{"formula": "ZnRu2V", "sg": "Fm-3m", "xc": "SevenNet-0 (machine-learned potential)", "E_f [eV per atom]": -0.23}